Simulation summary

According to DD-r2SCAN, Mg on Hf's site next to a vacancy of O in HfZrO4 (space group Pc) (on the O site with 2 Hf + 1 Zr neighbours at a mean 2.11 Å, net spin 0 μB at charge 0 and 1 μB at charge -1) (remark: such values missed their lab check) has a relaxation energy (charge 0, from the geometry of charge -1) of 1.19 eV, a Huang Rhys factor (charge 0, from the geometry of charge -1) of 34, an effective phonon energy (charge 0, along the 0/-1 configuration coordinate) of 30 meV, a relaxation energy (charge -1, from the geometry of charge 0) of 1.11 eV, a Huang Rhys factor (charge -1, from the geometry of charge 0) of 32 and an effective phonon energy (charge -1, along the 0/-1 configuration coordinate) of 30 meV.
At the DFT (r2SCAN) level, Te on O's site in alpha-Al2O3 (space group R-3c) (net spin 0 μB at charge 0 and 1 μB at charge -1) (remark: one charge is never the lowest (negative U); one charge would lose its carrier to a band; such values missed their lab check) shows a relaxation energy (charge 0, from the geometry of charge -1) of 2.63 eV.
At the HISS level, H at an interstitial site next to a Ge atom occupying a Si lattice site (H_i–Ge_Si) in α-quartz SiO2 (net spin 0 μB at charge +1 and 1 μB at charge 0) (remark: it has rearranged away from the named sites; one charge is never the lowest (negative U); such values missed their lab check) shows a relaxation energy (charge +1, from the geometry of charge 0) of 3.51 eV and a relaxation energy (charge 0, from the geometry of charge +1) of 2.76 eV.
According to hybrid DFT (HSE06), an Au atom occupying an In lattice site (AuIn) in bixbyite In2O3 (space group Ia-3) (on the In site with 6 O neighbours at a mean 2.18 Å, net spin 0 μB at charge +2 and 1 μB at charge +1) (remark: one charge is never the lowest (negative U); such values missed their lab check) has a relaxation energy (charge +2, from the geometry of charge +1) of 1.30 eV, a Huang Rhys factor (charge +2, from the geometry of charge +1) of 25, an effective phonon energy (charge +2, along the +2/+1 configuration coordinate) of 50 meV, a relaxation energy (charge +1, from the geometry of charge +2) of 1.29 eV, a Huang Rhys factor (charge +1, from the geometry of charge +2) of 32 and an effective phonon energy (charge +1, along the +2/+1 configuration coordinate) of 37 meV.
At the DD-r2SCAN level, H at an interstitial site next to a Hf vacancy (H_i–V_Hf) in m-HfO2 (net spin 0 μB at charge -1 and 1 μB at charge -2, in a metastable form at charge -2) (remark: one charge is never the lowest (negative U); from an extrapolated curve; such values missed their lab check) shows a relaxation energy (charge -1, from the geometry of charge -2) of 3.19 eV.
At the DFT (r2SCAN) level, a native Si interstitial next to a substitutional Sb impurity (Si_i–Sb_Si) in Si (net spin 0 μB at charge +1 and 1 μB at charge 0, in a metastable form at charge +1) (remark: it has rearranged away from the named sites; one charge would lose its carrier to a band; such values missed their lab check) shows a relaxation energy (charge +1, from the geometry of charge 0) of 0.03 eV, a Huang Rhys factor (charge +1, from the geometry of charge 0) of 2.5, an effective phonon energy (charge +1, along the +1/0 configuration coordinate) of 13 meV, a relaxation energy (charge 0, from the geometry of charge +1) of 0.04 eV, a Huang Rhys factor (charge 0, from the geometry of charge +1) of 2.6 and an effective phonon energy (charge 0, along the +1/0 configuration coordinate) of 14 meV.
At the HISS level, S on N's site next to a vacancy of Al in wurtzite AlN (space group P63mc) (net spin 3 μB at charge +1 and 2 μB at charge 0) (remark: the spin is unsure; such values missed their lab check) shows a relaxation energy (charge +1, from the geometry of charge 0) of 0.90 eV, a Huang Rhys factor (charge +1, from the geometry of charge 0) of 13, an effective phonon energy (charge +1, along the +1/0 configuration coordinate) of 63 meV, a relaxation energy (charge 0, from the geometry of charge +1) of 0.88 eV, a Huang Rhys factor (charge 0, from the geometry of charge +1) of 12 and an effective phonon energy (charge 0, along the +1/0 configuration coordinate) of 66 meV.
At the hybrid DFT (HSE06) level, a Mg atom occupying a Si lattice site next to a Mg atom occupying a Si lattice site (MgSi–MgSi) in 4H-SiC (on the hexagonal site of Si and the quasi-cubic site of Si, net spin 5 μB at charge +1 and 4 μB at charge 0, in a metastable form at charge 0) (remark: the spin is unsure; such values missed their lab check) shows a relaxation energy (charge +1, from the geometry of charge 0) of 0.27 eV, a Huang Rhys factor (charge +1, from the geometry of charge 0) of 4.0, an effective phonon energy (charge +1, along the +1/0 configuration coordinate) of 56 meV, a relaxation energy (charge 0, from the geometry of charge +1) of 0.25 eV, a Huang Rhys factor (charge 0, from the geometry of charge +1) of 3.4 and an effective phonon energy (charge 0, along the +1/0 configuration coordinate) of 62 meV.
According to DD-r2SCAN, a Sc atom occupying a Hf lattice site (ScHf) in HfSiO4 (space group I41/amd) (net spin 2 μB at charge +1 and 1 μB at charge 0) (remark: the same atoms are lower as another defect; from an extrapolated curve; such values missed their lab check) has a relaxation energy (charge +1, from the geometry of charge 0) of 1.21 eV and a Huang Rhys factor (charge +1, from the geometry of charge 0) of 30.
At the HISS level, a C atom occupying a N lattice site next to a B atom occupying a Si lattice site (CN–BSi) in β-Si3N4 (on the N site with 3 Si neighbours at a mean 1.73 Å, net spin 1 μB at charge +1 and 0 μB at charge 0) (remark: such values missed their lab check) shows a relaxation energy (charge +1, from the geometry of charge 0) of 2.18 eV, a Huang Rhys factor (charge +1, from the geometry of charge 0) of 39, an effective phonon energy (charge +1, along the +1/0 configuration coordinate) of 53 meV, a relaxation energy (charge 0, from the geometry of charge +1) of 1.59 eV, a Huang Rhys factor (charge 0, from the geometry of charge +1) of 21 and an effective phonon energy (charge 0, along the +1/0 configuration coordinate) of 71 meV.
According to HISS, a Fe atom occupying a Mg lattice site (FeMg) in MgO (net spin 4 μB at charge +2 and 5 μB at charge +1) (remark: from an extrapolated curve; such values missed their lab check) has a relaxation energy (charge +2, from the geometry of charge +1) of 1.32 eV and a Huang Rhys factor (charge +2, from the geometry of charge +1) of 20.